Task: estimate the HSE06 on r2SCAN+rVV10 geometries result for a free-standing (110) film of 8 cation layers cut from polar orthorhombic (Pca21) ZrO2 (polar axis c, with 1 × (O added as a peroxide) on each face per 37 Å² cell) (remark: not checked against measurements).
Answer: γ_surf (mean of both faces, relative to the crystal and free O2 at 0 K) 1.59 J m-2, excess energy over the bulk monoclinic (P21/c) polymorph and free O2 molecules at 0 K 524.5 meV per cation, ΔE_bulk of the parent phase relative to the m-phase (P21/c) 62.7 meV per cation, chemisorption energy per O from O2 as a peroxo species on the bare film (negative when favoured) 0.147 eV, absolute vacuum-level difference between the two surfaces 0.00 eV and ionisation energy change ΔIE from the bare film (bulk band-edge reference, two-face average) 0.56 eV

Task: estimate the r2SCAN on r2SCAN+rVV10 geometries result for a freestanding (-111)-oriented monoclinic Hf0.5Zr0.5O2 (P21/c) thin film with a thickness of 6 cation layers (alternating Hf and Zr planes, 2×1 supercell, clean surfaces) (remark: not checked against measurements).
Answer: γ_surf (mean of both faces) 1.20 J m-2, total energy relative to the bulk m-phase (P21/c) 273.5 meV per cation and absolute vacuum-level difference between the two surfaces 0.01 eV

Q: What does r2SCAN on r2SCAN+rVV10 geometries give for a free-standing rutile (P42/mnm) TiO2(001) slab with 10 cation layers (bare slab, in-plane cell relaxed, areas from the unrelaxed cell) (remark: not checked against measurements)?
A: The γ_surf (mean of both faces) is 1.44 J m-2 and the absolute vacuum-level difference between the two surfaces is 0.00 eV.

Q: What does LDA on r2SCAN+rVV10 geometries give for an unsupported (001) nanosheet comprising 6 cationic layers of antipolar Pbca-HfO2 (10.0 x 5.2 x 5.0 Å reference cell for hkl, uncovered surfaces) (remark: not checked against measurements)?
A: The γ_surf (mean of both faces) is 2.01 J m-2, the total energy relative to the bulk m-phase (P21/c) is 573.9 meV per cation, the ΔE_bulk of the parent phase relative to the m-phase (P21/c) is 28.9 meV per cation and the absolute vacuum-level difference between the two surfaces is 0.00 eV.

Q: What does r2SCAN+rVV10//rev-vdW-DF2 give for the (10-11) surface of WAl5 (P6322) (outer planes as cut: W/Al/W/Al at depths of 0.0/0.3/0.6/0.9 Å) (remark: not checked against measurements)?
A: The γ_surf (at mid-range chemical potentials) is 3.20 J m-2.

Task: estimate the r2SCAN+rVV10 on rescaled PBEsol geometries result for the (2 2 -1) free surface of tungsten silicide WSi2 (C11b structure, unreconstructed, vicinal to (110), third lowest-energy edge termination in PBEsol at midway chemical potentials, whose least coordinated atom is W with 5 neighbours, with 1 fewer Si atom per period than the crystal and its terraces would have) (remark: not checked against measurements).
Answer: γ_surf (chemical potentials midway between the pure elements' limits) 3.08 J m-2

Q: What does optB88-vdW//rev-vdW-DF2 give for the intermetallic RuAl(210) surface (Pm-3m, no. 221) (outer planes as cut: Al/Ru/Al/Ru at depths of 0.0/0.7/1.3/2.0 Å) (remark: not checked against measurements)?
A: The γ_surf (at mid-range chemical potentials) is 2.16 J m-2.

Q: What does LDA on r2SCAN+rVV10 geometries give for a free-standing (100) film of 6 cation layers cut from body-centred tetragonal (P42/mnm) AlN (5.3 x 5.3 x 3.1 Å reference cell for hkl, uncovered surfaces) (remark: not checked against measurements)?
A: The γ_surf (mean of both faces) is 1.78 J m-2, the ΔE vs. bulk WZ (P63mc) is 383.7 meV per cation, the energy of the crystal that it was cut from relative to the bulk wurtzite (P63mc) phase is 81.2 meV per cation and the absolute vacuum-level difference between the two surfaces is 0.00 eV.

Q: What does r2SCAN+rVV10 on rescaled PBEsol geometries give for the (3 3 -1) free surface of Cu (Fm-3m, no. 225) (non-reconstructed, misoriented from the (110) plane) (remark: not checked against measurements)?
A: The γ_surf is 2.06 J m-2.

Q: What does r2SCAN+rVV10//rev-vdW-DF2 give for the (102) surface plane of nickel silicide NiSi (Pnma, no. 62) (outer planes as cut: Ni/Si/Ni/Ni at depths of 0.0/0.1/0.6/1.3 Å, axes: 5.2 × 3.4 × 5.6 Å) (remark: not checked against measurements)?
A: The γ_surf (at mid-range chemical potentials) is 3.19 J m-2.

Q: What does r2SCAN+rVV10 on rescaled PBEsol geometries give for the (132) surface plane of nickel silicide NiSi2 (fluorite structure, unreconstructed, terrace ending in a whole Si-Ni-Si layer, vicinal to (111), lowest-energy edge termination in PBEsol at midway chemical potentials, whose least coordinated atom is Si with 5 neighbours, stoichiometric) (remark: not checked against measurements)?
A: The γ_surf is 1.60 J m-2.

Task: estimate the r2SCAN+rVV10 on rescaled PBEsol geometries result for the (6 5 -1) free surface of intermetallic NiAl (Pm-3m, no. 221) (non-reconstructed, misoriented from the (110) plane) (remark: not checked against measurements).
Answer: γ_surf 2.17 J m-2

Task: estimate the r2SCAN+rVV10 result for free-standing rs-MgO(110) (bulk space group Fm-3m, thickness of 10 cation layers) (2×2 cell, with 1 × (O replaced by 2 Cl) on each face per 50 Å² cell) (remark: not checked against measurements).
Answer: γ_surf (mean of both faces, relative to the crystal and free HCl and H2O at 0 K) 1.65 J m-2, energy relative to the bulk rock salt (Fm-3m) phase and free HCl and H2O at 0 K 255.9 meV per cation, reaction energy relative to the bare film per O replaced by 2 Cl, consuming HCl and releasing H2O (negative if favorable) -3.249 eV, absolute vacuum-level difference between the two surfaces 0.01 eV and ionisation energy change ΔIE from the bare film (bulk band-edge reference, two-face average) 1.28 eV

Task: estimate the one-shot HSE06 on r2SCAN+rVV10 orbitals and geometries result for a freestanding 6-cation-layer (100) slab cleaved from bulk C2/m β-Ga2O3 (indexed on a 12.2 × 3.0 × 5.8 Å cell, 2×1 cell, with 1 × (O replaced by 2 Cl) on each face per 35 Å² cell) (remark: not checked against measurements).
Answer: γ_surf (mean of both faces, relative to the crystal and free HCl and H2O at 0 K) 0.36 J m-2, energy relative to the bulk β (C2/m) phase and free HCl and H2O at 0 K 65.9 meV per cation, reaction energy relative to the bare film per O replaced by 2 Cl, consuming HCl and releasing H2O (negative if favorable) -0.396 eV and ionisation energy change ΔIE from the bare film (bulk band-edge reference, two-face average) 1.86 eV

Q: What does PBEsol on r2SCAN+rVV10 geometries give for a free-standing rutile (P42/mnm) GeO2(100) slab with 5 cation layers (unpassivated) (remark: not checked against measurements)?
A: The γ_surf (mean of both faces) is 1.03 J m-2, the energy relative to bulk rutile (P42/mnm) is 326.9 meV per cation and the absolute vacuum-level difference between the two surfaces is 0.00 eV.

Q: What does LDA on r2SCAN+rVV10 geometries give for a free-standing (10-10) film of 6 cation layers cut from wurtzite (P63mc) GaN (2×1 cell, with 3 HF taken up on each face per 33 Å² cell) (remark: not checked against measurements)?
A: The γ_surf (mean of both faces, relative to the crystal and free HF at 0 K) is -1.21 J m-2, the E − E(bulk P63mc wurtzite + free HF) at 0 K is -207.7 meV per cation and the mean HF uptake energy per molecule, relative to the adsorbate-free film (negative if downhill) is -2.148 eV.

Q: What does rev-vdW-DF2 give for the (11-22) surface of VSi2 (P6222) (outer planes as cut: VSi2/Si/VSi/VSi2 at depths of 0.0/1.2/1.3/1.6 Å) (remark: not checked against measurements)?
A: The γ_surf is 2.53 J m-2.

Task: estimate the optB88-vdW//rev-vdW-DF2 result for the intermetallic CuAl2(301) surface (I4/mcm, no. 140) (outer planes as cut: Cu/Al/Al/Cu at depths of 0.0/0.4/0.5/0.9 Å, axes: 6.0 × 6.0 × 4.9 Å) (remark: not checked against measurements).
Answer: γ_surf (at mid-range chemical potentials) 1.40 J m-2